Relaxed structures from a DFT study of N on O's site in amorphous Ga-Zn oxide (Ga:Zn = 1:1)

They can include metastable forms and reference structures, such as a clean host or a free molecule. Learned potentials proposed many of the starting structures, and made any amorphous part.

A periodic cell (Ga36NO89Zn36, charge +1), relaxed in r2SCAN:
162
Lattice="12.5286 0 0 0 12.5286 0 0 0 12.5286" pbc="T T T"
Ga 12.016 6.244 0.033
Zn 9.137 4.618 0.084
O 2.412 2.566 0.236
Ga 2.689 7.331 0.186
O 4.416 0.523 0.497
O 7.412 1.162 0.484
Ga 11.759 3.019 0.547
O 3.342 5.466 0.549
O 1.681 8.907 0.48
O 9.893 2.856 0.575
O 4.297 8.363 0.732
O 5.542 3.822 1.109
O 12.469 4.733 1.063
O 11.404 7.641 1.106
O 12.098 10.487 1.072
Ga 7.638 9.955 1.319
Ga 6.841 6.609 1.377
O 7.902 8.067 1.576
Zn 9.019 1.489 1.736
O 8.371 5.468 1.709
Ga 0.305 8.816 1.667
Zn 6.188 2.192 1.778
Zn 12.04 12.302 1.843
O 12.391 1.946 1.893
Zn 9.678 7.285 1.942
O 10.11 0.032 2.083
Ga 4.266 4.783 2.121
Zn 1.796 2.305 2.19
O 1.754 6.986 2.151
Ga 4.213 9.501 2.165
O 5.966 10.073 2.269
Ga 1.168 5.285 2.403
O 3.166 10.953 2.449
Zn 4.138 0.073 2.464
O 5.501 6.335 2.628
O 2.555 4.127 2.715
O 8.466 10.503 2.893
O 5.968 0.666 2.953
O 7.873 2.589 2.984
Ga 8.536 4.319 3.232
O 3.082 1.441 3.318
Zn 11.232 2.596 3.479
O 10.319 4.251 3.483
O 0.616 9.072 3.498
O 0.426 12.16 3.54
O 5.076 3.838 3.646
Zn 6.522 11.235 3.69
Ga 9.594 11.854 3.72
O 10.182 7.513 3.836
O 4.002 8.585 3.846
Zn 1.741 10.826 3.751
Ga 5.577 7.603 4.031
Zn 2.063 7.755 3.954
Zn 8.81 8.945 3.993
O 0.437 5.331 4.114
Ga 6.996 1.492 4.366
Ga 3.906 2.589 4.45
Zn 11.107 5.811 4.502
O 10.554 0.921 4.58
O 0.321 2.451 4.61
O 7.685 5.175 4.639
O 7.047 8.505 4.595
Zn 11.539 8.878 4.557
O 7.954 12.399 4.637
O 10.294 10.414 4.799
Ga 12.422 0.684 4.891
Ga 5.88 4.831 4.946
Ga 1.165 3.982 5.16
O 5.292 1.702 5.393
O 5.514 11.195 5.406
O 2.938 3.701 5.51
O 2.38 10.528 5.547
N 5.187 6.497 5.577
Zn 4.156 9.821 5.58
O 7.798 2.38 5.868
O 2.136 7.426 5.875
Zn 4.481 0.071 6.186
Zn 9.496 1.533 6.175
Zn 8.745 5.709 6.16
O 10.584 5.283 6.32
O 11.822 7.906 6.254
Zn 7.365 11.721 6.431
Zn 7.146 8.322 6.485
Zn 10.722 11.181 6.532
O 12.453 12.344 6.538
O 5.64 4.05 6.575
O 6.191 6.591 6.708
Ga 3.723 7.053 6.727
O 2.724 0.492 6.751
Ga 6.313 2.377 7.011
O 0.838 4.264 6.959
Ga 1.607 11.406 6.965
O 8.801 7.405 7.133
Ga 0.948 8.201 7.097
O 10.866 2.423 7.199
O 4.383 8.707 7.188
O 9.247 12.318 7.195
Ga 11.558 4.104 7.309
Zn 2.786 3.998 7.435
O 7.169 9.98 7.462
O 6.309 0.569 7.566
Ga 10.538 7.929 7.569
O 0.586 9.95 7.601
Zn 11.936 1.097 7.997
O 3.722 5.67 8.02
O 10.346 9.811 7.95
Ga 5.561 5.107 8.091
O 3.757 2.566 8.338
Ga 2.479 1.211 8.477
Zn 5.425 9.38 8.609
Ga 8.631 9.996 8.592
O 1.385 7.5 8.717
O 6.304 3.269 8.8
O 1.893 11.883 8.849
O 0.863 1.941 9.018
O 8.932 5.239 9.018
O 4.949 11.222 9.035
Zn 9.481 0.313 9.079
Zn 7.984 6.924 9.092
Zn 12.04 10.547 9.114
O 11.717 4.427 9.156
O 11.091 7.289 9.2
Ga 6.447 12.292 9.207
O 6.203 6.161 9.441
Zn 8.146 3.569 9.485
O 11.394 12.386 9.465
Zn 2.383 6.2 9.661
O 8.038 11.444 9.667
Ga 4.887 2.339 9.824
Ga 10.527 5.664 9.807
O 8.449 8.615 9.771
O 9.042 1.933 9.881
Ga 3.368 11.56 9.873
Ga 0.478 3.467 10.023
Zn 0.211 8.002 10.197
O 3.419 0.959 10.31
O 2.008 4.386 10.36
O 6.078 0.985 10.549
O 5.773 8.84 10.465
Zn 0.012 0.677 10.787
Ga 5.323 7.09 10.8
O 12.182 9.76 10.873
O 4.636 3.74 11.016
O 3.526 7.07 10.955
Zn 7.61 9.777 11.077
O 12.21 2.542 11.384
O 3.147 10.667 11.378
O 7.73 3.849 11.493
Zn 8.489 1.954 11.642
O 0.902 6.743 11.568
O 10.517 5.608 11.66
Ga 2.983 4.086 11.906
Zn 4.702 9.731 11.907
Ga 6.074 4.374 11.978
Ga 2.824 0.883 12.124
Zn 1.242 10.527 12.056
O 1.197 12.523 12.121
O 6.253 6.225 12.197
Ga 6.052 0.126 12.267
Zn 10.773 9.944 12.293
O 6.366 10.85 12.266
O 8.923 10.04 12.478

A periodic cell (Ga36NO89Zn36, charge +1), relaxed in HSE06:
162
Lattice="12.5286 0 0 0 12.5286 0 0 0 12.5286" pbc="T T T"
Ga 12.024 6.241 0.044
Zn 9.142 4.617 0.085
O 2.418 2.568 0.218
Ga 2.688 7.336 0.194
O 4.408 0.519 0.481
O 7.401 1.164 0.471
Ga 11.76 3.022 0.549
O 3.346 5.466 0.548
O 1.672 8.903 0.488
O 9.896 2.848 0.569
O 4.286 8.375 0.733
O 5.54 3.822 1.11
O 12.473 4.733 1.07
O 11.41 7.634 1.114
O 12.086 10.485 1.068
Ga 7.655 9.94 1.333
Ga 6.851 6.604 1.377
O 7.914 8.056 1.573
Zn 9.002 1.479 1.722
O 8.371 5.459 1.712
Ga 0.295 8.824 1.665
Zn 6.198 2.192 1.777
O 12.393 1.955 1.892
Zn 12.022 12.288 1.864
Zn 9.686 7.272 1.953
O 10.101 0.038 2.106
Ga 4.271 4.789 2.115
Zn 1.805 2.314 2.169
O 1.766 6.976 2.158
Ga 4.231 9.499 2.171
O 5.981 10.076 2.254
Zn 4.133 0.082 2.447
Ga 1.177 5.284 2.406
O 3.189 10.946 2.467
O 5.511 6.338 2.624
O 2.564 4.13 2.7
O 8.47 10.498 2.901
O 5.965 0.669 2.957
O 7.87 2.585 2.987
Ga 8.531 4.312 3.235
O 3.087 1.451 3.305
Zn 11.242 2.59 3.484
O 10.311 4.237 3.474
O 0.612 9.071 3.491
O 0.426 12.158 3.545
O 5.073 3.854 3.646
Zn 6.517 11.245 3.683
Ga 9.587 11.851 3.733
O 10.188 7.507 3.841
O 4.021 8.581 3.845
Zn 1.747 10.83 3.752
Zn 2.07 7.768 3.949
Ga 5.584 7.59 4.036
Zn 8.816 8.944 4.001
O 0.44 5.304 4.109
Ga 6.995 1.49 4.367
Ga 3.91 2.596 4.434
Zn 11.11 5.785 4.492
O 10.554 0.911 4.59
O 0.314 2.436 4.626
O 7.688 5.161 4.645
O 7.056 8.483 4.593
Zn 11.541 8.867 4.566
O 7.951 12.4 4.635
O 10.295 10.411 4.801
Ga 12.415 0.672 4.895
Ga 5.883 4.83 4.948
Ga 1.16 3.963 5.161
O 5.292 1.715 5.385
O 5.512 11.202 5.403
O 2.932 3.692 5.496
N 5.201 6.496 5.587
Zn 4.155 9.825 5.578
O 2.384 10.543 5.55
O 7.794 2.37 5.869
O 2.137 7.44 5.878
Zn 4.489 0.087 6.19
Zn 9.498 1.53 6.184
Zn 8.756 5.71 6.162
O 10.588 5.26 6.309
O 11.82 7.917 6.277
Zn 7.354 11.724 6.432
Zn 7.155 8.314 6.482
Zn 10.708 11.182 6.534
O 12.453 12.339 6.539
O 5.644 4.055 6.576
O 6.181 6.589 6.697
Ga 3.725 7.058 6.715
O 2.729 0.489 6.766
Ga 6.313 2.383 7.006
O 0.837 4.243 6.955
Ga 1.607 11.41 6.967
O 8.806 7.401 7.143
Ga 0.949 8.204 7.106
O 10.864 2.422 7.215
O 4.389 8.702 7.18
O 9.237 12.317 7.198
Ga 11.56 4.097 7.312
Zn 2.798 4 7.417
O 7.169 9.973 7.458
O 6.294 0.578 7.565
Ga 10.535 7.939 7.586
O 0.598 9.951 7.609
Zn 11.949 1.097 7.995
O 3.724 5.676 8.006
O 10.336 9.815 7.957
Ga 5.558 5.116 8.086
O 3.746 2.572 8.348
Ga 2.479 1.211 8.482
Zn 5.417 9.388 8.607
Ga 8.62 9.996 8.591
O 1.38 7.497 8.719
O 6.296 3.277 8.791
O 1.89 11.888 8.846
O 0.867 1.944 9.03
O 8.939 5.242 9.044
O 4.941 11.227 9.031
Zn 9.477 0.309 9.086
Zn 7.99 6.924 9.11
Zn 12.043 10.559 9.115
O 11.727 4.434 9.154
O 11.083 7.288 9.209
Ga 6.433 12.297 9.202
O 6.198 6.165 9.437
Zn 8.134 3.574 9.49
O 11.391 12.395 9.465
Zn 2.395 6.211 9.662
O 8.021 11.446 9.653
Ga 4.887 2.349 9.817
Ga 10.537 5.661 9.815
O 8.442 8.626 9.774
O 9.013 1.926 9.875
Ga 3.36 11.559 9.866
Ga 0.483 3.474 10.023
Zn 0.209 7.996 10.203
O 3.42 0.952 10.3
O 2.004 4.397 10.367
O 6.063 0.988 10.537
O 5.767 8.831 10.458
Zn 0.019 0.696 10.779
Ga 5.325 7.088 10.803
O 12.177 9.759 10.867
O 4.64 3.736 11.021
O 3.532 7.064 10.967
Zn 7.603 9.796 11.076
O 3.135 10.644 11.348
O 12.212 2.558 11.386
O 7.725 3.858 11.501
Zn 8.495 1.974 11.644
O 0.901 6.748 11.581
O 10.53 5.604 11.666
Ga 2.986 4.093 11.902
Zn 4.697 9.73 11.895
Ga 6.07 4.376 11.985
Zn 1.243 10.52 12.047
Ga 2.824 0.888 12.107
O 1.209 12.522 12.099
O 6.253 6.223 12.201
O 6.348 10.862 12.243
Ga 6.043 0.13 12.252
Zn 10.767 9.947 12.283
O 8.913 10.047 12.484

A periodic cell (Ga36NO89Zn36, net moment 1 μB), relaxed in r2SCAN:
162
Lattice="12.5286 0 0 0 12.5286 0 0 0 12.5286" pbc="T T T"
O 8.832 10.055 0.039
Zn 9.102 4.465 0.099
O 2.347 2.546 0.286
O 1.521 8.668 0.321
O 4.34 0.506 0.504
O 7.375 1.048 0.487
Ga 2.85 7.338 0.459
Ga 11.816 3.037 0.578
O 3.362 5.399 0.582
O 9.985 2.882 0.765
O 4.338 8.479 0.778
O 12.101 10.484 1.017
O 5.62 3.835 1.085
O 0.004 4.781 1.05
O 11.405 7.606 1.119
Ga 6.896 6.477 1.426
Ga 0.263 8.82 1.626
Ga 7.883 9.777 1.6
Zn 9.072 1.421 1.667
O 7.953 7.931 1.66
Zn 6.284 2.23 1.78
O 8.411 5.374 1.758
O 12.4 1.916 1.905
Zn 12.008 12.286 1.864
Zn 9.72 7.155 2.02
Ga 4.303 4.694 2.135
Ga 4.377 9.682 2.147
O 6.134 10.31 2.093
O 10.043 12.396 2.071
O 1.973 6.946 2.227
Zn 1.771 2.275 2.317
Ga 1.217 5.293 2.434
O 3.222 11.04 2.41
Zn 4.159 0.183 2.493
O 5.44 6.287 2.53
O 2.569 4.093 2.755
O 5.991 0.706 2.962
O 7.947 2.55 2.994
O 8.618 10.196 3.226
Ga 8.57 4.286 3.328
O 3.08 1.44 3.434
O 0.688 9.101 3.415
Zn 11.248 2.651 3.463
O 0.512 12.207 3.491
O 10.344 4.287 3.639
O 5.119 3.777 3.671
Zn 1.811 10.86 3.739
Zn 6.568 11.256 3.717
O 10.313 7.503 3.821
O 4.024 8.736 3.757
Ga 9.65 11.766 3.778
Ga 5.407 7.51 3.925
Zn 2.127 7.835 3.976
O 0.463 5.37 4.136
Ga 7.032 1.489 4.368
Zn 8.769 8.592 4.435
O 10.59 0.982 4.506
O 0.39 2.482 4.549
Ga 3.932 2.59 4.545
Zn 11.582 8.947 4.484
Zn 11.123 5.866 4.627
O 6.833 8.369 4.604
O 7.993 12.374 4.614
O 7.675 5.199 4.667
Ga 12.441 0.714 4.837
O 10.656 10.601 4.836
Ga 5.902 4.811 4.992
Ga 1.177 4.009 5.191
N 4.82 6.336 5.268
O 5.333 1.68 5.436
O 5.561 11.196 5.399
Zn 4.211 9.82 5.543
O 2.939 3.705 5.587
O 2.437 10.56 5.556
O 7.826 2.368 5.864
O 2.219 7.569 5.901
Zn 9.557 1.575 6.119
O 11.936 7.944 6.158
Zn 4.578 0.053 6.287
Zn 8.566 5.843 6.378
O 8.947 7.88 6.384
O 10.479 5.478 6.458
Zn 6.855 8.199 6.543
Zn 7.442 11.701 6.457
O -0.001 12.492 6.527
O 5.64 4.031 6.607
Zn 10.826 11.22 6.614
Ga 3.762 6.985 6.714
O 2.813 0.511 6.801
Ga 1.627 11.496 6.936
Ga 6.361 2.359 7.029
O 0.805 4.359 6.971
O 4.721 8.557 7.015
O 10.874 2.541 7.144
Ga 0.978 8.304 7.082
O 9.302 12.373 7.134
Ga 11.51 4.242 7.333
Ga 10.521 7.955 7.333
O 6.896 6.378 7.398
Zn 2.805 4.093 7.508
O 7.15 9.959 7.466
O 0.534 10.061 7.522
O 6.342 0.525 7.598
Zn 11.938 1.225 7.97
O 3.813 5.712 8.05
O 10.346 9.827 7.976
Ga 5.66 5.088 8.145
O 3.742 2.61 8.387
Ga 2.474 1.254 8.504
Zn 5.429 9.385 8.594
Ga 8.613 9.879 8.583
O 1.391 7.669 8.729
O 6.366 3.201 8.803
O 1.822 11.936 8.843
Zn 9.458 0.294 9.027
O 0.865 2.018 9.03
O 10.947 7.332 9.006
O 4.864 11.211 8.96
O 8.904 5.308 9.081
Zn 12.029 10.647 9.073
O 11.656 4.471 9.187
Ga 6.42 12.2 9.245
Zn 7.691 6.819 9.253
O 11.391 12.475 9.411
Zn 8.226 3.595 9.479
O 8.068 11.398 9.628
Ga 4.917 2.331 9.811
O 6.04 5.752 9.847
Ga 10.508 5.766 9.847
O 8.319 8.534 9.794
O 9.038 1.911 9.861
Zn 2.068 6.332 9.911
Ga 3.296 11.55 9.851
Ga 0.448 3.546 10.039
Zn 12.486 8.113 10.035
O 3.422 0.916 10.324
O 2.013 4.404 10.387
O 5.642 8.671 10.37
O 6.111 0.987 10.543
Zn -0.001 0.731 10.76
O 12.04 9.836 10.837
Ga 5.155 6.989 10.887
O 4.606 3.6 11.104
O 0.377 6.555 11.088
O 3.369 7.09 11.14
Zn 7.546 9.76 11.115
O 2.984 10.506 11.238
Zn 8.096 1.769 11.43
O 12.205 2.586 11.394
O 7.695 3.748 11.498
O 10.335 5.638 11.7
Zn 4.589 9.666 11.755
O 6.113 10.898 11.78
Ga 2.966 4.034 11.932
Ga 6.059 4.425 11.884
Zn 1.164 10.445 11.986
Ga 2.759 0.889 12.127
O 1.165 12.486 12.067
Ga 5.946 0.078 12.276
O 6.216 6.248 12.28
Zn 10.692 10.008 12.293
Ga 11.906 6.223 12.518

A periodic cell (Ga36NO89Zn36, net moment 1 μB), relaxed in HSE06:
162
Lattice="12.5286 0 0 0 12.5286 0 0 0 12.5286" pbc="T T T"
O 8.836 10.053 0.05
Zn 9.103 4.459 0.096
O 2.36 2.54 0.272
O 1.522 8.66 0.33
O 4.335 0.495 0.493
O 7.362 1.041 0.48
Ga 2.857 7.34 0.469
Ga 11.813 3.041 0.583
O 3.362 5.397 0.582
O 9.986 2.874 0.754
O 4.332 8.489 0.782
O 12.104 10.48 1.018
O 5.606 3.823 1.084
O 0.004 4.784 1.055
O 11.411 7.602 1.124
Ga 6.901 6.476 1.417
O 7.957 7.927 1.647
Ga 0.262 8.821 1.624
Ga 7.884 9.771 1.605
Zn 9.063 1.416 1.653
Zn 6.29 2.224 1.779
O 8.403 5.368 1.753
O 12.404 1.932 1.91
Zn 11.999 12.277 1.885
Zn 9.722 7.161 2.025
Ga 4.305 4.699 2.13
O 6.139 10.298 2.098
O 10.041 12.402 2.087
O 1.983 6.938 2.233
Ga 4.385 9.68 2.153
Zn 1.785 2.286 2.288
Ga 1.221 5.292 2.437
O 3.237 11.033 2.429
Zn 4.155 0.187 2.483
O 5.45 6.289 2.524
O 2.574 4.097 2.741
O 5.988 0.704 2.968
O 7.943 2.547 2.994
O 8.614 10.197 3.225
Ga 8.565 4.282 3.319
O 3.083 1.45 3.419
O 0.688 9.098 3.409
Zn 11.258 2.649 3.478
O 0.506 12.202 3.503
O 10.336 4.279 3.619
O 5.116 3.788 3.667
Zn 1.814 10.865 3.745
Zn 6.565 11.262 3.716
O 10.316 7.5 3.824
O 4.038 8.726 3.756
Ga 9.643 11.763 3.784
Ga 5.42 7.505 3.919
Zn 2.134 7.843 3.974
O 0.462 5.346 4.131
Ga 7.032 1.486 4.367
Zn 8.777 8.597 4.442
O 10.588 0.976 4.516
Ga 3.933 2.597 4.528
Zn 11.589 8.941 4.492
O 0.378 2.47 4.577
Zn 11.117 5.846 4.616
O 6.845 8.347 4.604
O 7.99 12.375 4.613
O 7.677 5.185 4.663
Ga 12.433 0.707 4.845
O 10.641 10.591 4.836
Ga 5.908 4.805 4.988
Ga 1.172 3.995 5.195
N 4.823 6.333 5.26
O 5.33 1.693 5.428
O 5.553 11.203 5.396
Zn 4.213 9.819 5.541
O 2.935 3.698 5.571
O 2.443 10.572 5.562
O 7.819 2.356 5.863
O 2.224 7.578 5.907
Zn 9.557 1.577 6.13
O 11.939 7.961 6.178
Zn 4.574 0.069 6.277
O 10.485 5.454 6.445
Zn 8.578 5.849 6.37
O 8.96 7.883 6.392
Zn 6.862 8.198 6.54
Zn 7.429 11.71 6.459
O 12.523 12.481 6.53
O 5.649 4.037 6.604
Zn 10.805 11.227 6.607
Ga 3.766 6.991 6.707
O 2.809 0.509 6.814
Ga 1.627 11.497 6.941
Ga 6.358 2.363 7.022
O 0.807 4.345 6.97
O 4.728 8.552 7.009
Ga 0.984 8.305 7.093
O 9.29 12.375 7.139
O 10.874 2.539 7.16
Ga 11.515 4.236 7.336
Ga 10.524 7.979 7.344
O 6.91 6.38 7.397
Zn 2.823 4.094 7.488
O 7.151 9.959 7.463
O 0.555 10.058 7.541
O 6.325 0.533 7.598
Zn 11.954 1.226 7.968
O 3.829 5.712 8.025
O 10.34 9.84 7.983
Ga 5.668 5.102 8.135
O 3.735 2.611 8.394
Ga 2.475 1.254 8.511
Zn 5.428 9.389 8.592
Ga 8.605 9.886 8.581
O 1.385 7.662 8.733
O 6.362 3.204 8.793
O 1.827 11.94 8.843
Zn 9.459 0.292 9.034
O 0.87 2.019 9.043
O 10.932 7.333 9.008
O 4.864 11.211 8.967
O 8.913 5.307 9.1
Zn 12.035 10.663 9.078
O 11.667 4.479 9.187
Ga 6.411 12.207 9.239
Zn 7.699 6.816 9.257
O 11.39 12.485 9.413
Zn 8.218 3.598 9.48
O 8.054 11.403 9.62
Ga 4.919 2.343 9.803
O 6.037 5.758 9.839
O 8.307 8.547 9.788
Ga 3.295 11.551 9.848
O 9.017 1.907 9.856
Ga 10.517 5.765 9.851
Zn 2.052 6.345 9.945
Ga 0.45 3.55 10.042
Zn 12.472 8.109 10.03
O 3.425 0.911 10.317
O 2.006 4.411 10.403
O 5.631 8.66 10.364
O 6.099 0.989 10.538
Zn 0.003 0.749 10.76
O 12.041 9.835 10.833
Ga 5.155 6.983 10.882
O 4.607 3.603 11.1
O 0.356 6.557 11.092
Zn 7.558 9.779 11.118
O 3.376 7.086 11.155
O 2.986 10.505 11.229
Zn 8.069 1.778 11.422
O 12.21 2.599 11.402
O 7.684 3.749 11.503
O 10.339 5.636 11.703
Zn 4.589 9.659 11.744
O 6.111 10.898 11.78
Ga 2.971 4.035 11.931
Ga 6.052 4.42 11.894
Zn 1.168 10.438 11.981
O 1.174 12.486 12.05
Ga 2.763 0.886 12.113
Ga 5.938 0.075 12.266
O 6.21 6.24 12.279
Zn 10.699 10.008 12.292
Ga 11.902 6.22 12.526

A periodic cell (Ga36NO89Zn36, charge -1), relaxed in r2SCAN:
162
Lattice="12.5286 0 0 0 12.5286 0 0 0 12.5286" pbc="T T T"
O 8.857 10.084 0.036
Zn 9.097 4.522 0.138
O 2.349 2.556 0.27
O 1.53 8.682 0.306
Ga 2.858 7.357 0.435
O 4.369 0.524 0.47
O 7.421 1.126 0.479
O 9.922 2.796 0.615
Ga 11.778 3.024 0.56
O 3.364 5.428 0.584
O 4.337 8.509 0.764
O 12.123 10.471 1.038
O 5.663 3.947 1.058
O 12.495 4.763 1.064
O 11.423 7.61 1.116
Ga 6.914 6.497 1.419
O 7.997 7.939 1.62
Ga 0.303 8.796 1.645
Ga 7.894 9.789 1.581
Zn 9.045 1.404 1.753
Zn 6.287 2.345 1.781
O 8.424 5.382 1.789
O 12.364 1.926 1.903
Zn 11.994 12.27 1.876
Zn 9.742 7.169 2.026
Ga 4.394 9.701 2.148
O 10.031 12.373 2.093
Ga 4.329 4.756 2.154
O 1.918 6.963 2.204
O 6.166 10.283 2.16
Zn 1.773 2.277 2.271
Ga 1.216 5.287 2.431
O 3.217 11.057 2.355
Zn 4.218 0.164 2.471
O 5.461 6.354 2.502
O 2.574 4.096 2.732
O 5.964 0.829 2.888
O 7.98 2.546 3.012
O 8.668 10.126 3.224
O 3.062 1.412 3.382
Ga 8.537 4.289 3.379
O 0.717 9.096 3.43
Zn 11.231 2.643 3.486
O 0.49 12.191 3.499
O 5.142 3.755 3.624
O 10.327 4.279 3.632
Zn 1.834 10.872 3.711
O 10.347 7.484 3.828
O 4.017 8.793 3.757
Ga 9.638 11.735 3.801
Ga 5.368 7.512 3.98
Zn 2.181 7.798 3.984
Zn 6.705 10.69 3.999
O 0.462 5.339 4.133
Ga 6.995 1.383 4.33
O 10.563 0.96 4.517
Ga 3.948 2.563 4.47
Zn 8.804 8.531 4.469
Zn 11.619 8.944 4.501
O 0.35 2.463 4.565
Zn 11.13 5.841 4.631
O 6.806 8.527 4.582
O 7.945 12.263 4.61
O 7.63 5.212 4.688
Ga 12.419 0.694 4.844
O 10.656 10.582 4.862
Ga 5.792 4.89 4.973
N 4.643 6.303 5.122
Ga 1.185 3.975 5.18
O 5.306 1.65 5.424
O 2.408 10.618 5.549
O 5.516 11.149 5.466
O 2.919 3.583 5.574
Zn 4.133 9.793 5.596
O 7.801 2.298 5.817
O 2.227 7.647 5.923
Zn 9.544 1.579 6.129
O 11.931 7.938 6.18
Zn 4.545 0.042 6.276
Zn 8.543 5.824 6.391
O 8.936 7.864 6.387
O 10.468 5.466 6.457
Zn 6.797 8.182 6.534
Zn 7.443 11.729 6.504
O 12.504 12.499 6.544
O 5.635 4.048 6.586
Ga 3.807 6.946 6.616
Zn 10.82 11.211 6.638
O 2.797 0.512 6.831
Ga 6.337 2.368 6.98
O 0.814 4.361 6.954
O 4.72 8.55 7.037
Ga 1.603 11.512 6.952
O 10.862 2.55 7.147
Ga 0.979 8.311 7.101
O 9.307 12.382 7.16
Ga 11.525 4.243 7.328
Ga 10.512 7.945 7.345
O 6.914 6.396 7.438
Zn 2.861 4.092 7.45
O 7.156 9.95 7.463
O 0.517 10.068 7.528
O 6.344 0.541 7.598
Zn 11.914 1.232 7.986
O 3.809 5.719 8.03
O 10.336 9.814 7.992
Ga 5.657 5.105 8.131
O 3.752 2.617 8.388
Ga 2.473 1.27 8.519
Zn 5.417 9.403 8.591
Ga 8.6 9.862 8.592
O 6.371 3.218 8.774
O 1.363 7.675 8.752
O 1.796 11.935 8.863
O 0.856 2.025 9.031
O 10.931 7.322 9.024
O 4.862 11.227 8.969
Zn 9.446 0.29 9.061
O 8.901 5.284 9.085
Zn 12.036 10.646 9.093
O 11.677 4.481 9.182
Ga 6.415 12.225 9.247
Zn 7.703 6.809 9.272
O 11.389 12.472 9.427
Zn 8.203 3.563 9.483
O 8.055 11.394 9.626
Ga 4.936 2.349 9.802
Ga 10.499 5.745 9.847
O 8.321 8.53 9.82
O 9.096 1.924 9.892
O 6.018 5.754 9.86
Zn 2.106 6.33 9.878
Ga 3.289 11.565 9.85
Ga 0.469 3.559 10.04
Zn 12.479 8.097 10.063
O 3.399 0.928 10.313
O 2.034 4.41 10.391
O 5.653 8.729 10.384
O 6.092 1.004 10.516
Zn 0.024 0.734 10.754
Ga 5.176 7.043 10.888
O 12.047 9.83 10.85
O 4.624 3.604 11.11
O 0.416 6.548 11.111
O 3.386 7.1 11.122
Zn 7.551 9.793 11.121
O 2.994 10.525 11.244
O 12.217 2.591 11.387
O 7.729 3.81 11.486
Zn 8.432 1.905 11.612
O 10.354 5.635 11.704
Ga 6.082 4.485 11.831
Zn 4.622 9.742 11.782
O 6.159 10.946 11.85
Ga 2.991 4.05 11.939
Zn 1.176 10.46 12.004
Ga 2.781 0.893 12.127
O 1.173 12.499 12.08
Ga 6.01 0.168 12.256
O 6.268 6.311 12.252
Zn 10.716 9.994 12.315
Ga 11.924 6.219 12.524
